Simulation summary

[optPBE-vdW] orthorhombic lanthanum titanium trioxide (100) surface (Pnma, #62), 5.6 Å film (remark: doubtful: it includes the strain energy of another functional's geometry): E_surf = 1.27 J m-2
[LDA] Sc7As2Te2 (Imm2), neutral Te interstitial, 33-atom cell (remark: doubtful: the average over energy may be far from the value at the Fermi level itself, and can even change the other way): density of states N(E) averaged over approximately E_F ± 0.4 eV = 0.933 states/eV per atom
[r2SCAN] pentatungsten trisilicide (W5Si3) (C2/c, #15), Re on the W site (6-fold site), 1 in 20: cell length a = 10.80 Å, length of lattice vector b = 9.608 Å, c-axis length = 4.939 Å, mean dopant-site bond length (CN = 6) = 2.533 Å, relative change in volume per atom = -0.272 %
[r2SCAN+SOC] Nb8Ge (Fmmm, #69), neutral Nb vacancy (next to 1 Ge and 13 Nb), 36-atom cell: density of states N(E) averaged over approximately E_F ± 0.4 eV = 0.961 states/eV per atom
[PBEsol] YNi2Ge (10-10) surface (P6_3/mmc, #194), 7.0 Å film: work function φ = 3.49 eV
[LDA+SOC] YbIn3, (111) thin film, about 8 Å thick, with Ga for the outermost In: work function φ = 3.69 eV
[r2SCAN] Ba2LaTaO6 (R-3, #148), Ca on the Ba site, 1 in 8: calculated width of the largest electronic gap close to E_F = 4.232 eV, calculated highest occupied to lowest unoccupied eigenvalue gap = 4.232 eV
[HSE06] Cd6HgTe7 (R3m, #160): calculated width of the largest electronic gap close to E_F = 1.064 eV, calculated highest occupied to lowest unoccupied eigenvalue gap = 1.064 eV
[vdW-DF2] Ta2MoZn (P4/mmm, #123), neutral Ta antisite on the Zn site, 32-atom cell, from the pure elements (remark: doubtful: it includes the strain energy of another functional's geometry): defect formation enthalpy ΔH_f = 0.52 eV
[r2SCAN] PtAu15 (P-6m2, #187): density of states N(E) averaged over approximately E_F ± 0.4 eV = 0.306 states/eV per atom
[WC] ordered Sr0.5Ca1.5Ge (110) surface (Pmc2_1, #26), 8.5 Å film (remark: doubtful: it includes the strain energy of another functional's geometry): E_surf = 0.89 J m-2
[r2SCAN] Cd2OSe (Cmc21): atomic volume = 20.3 Å³/atom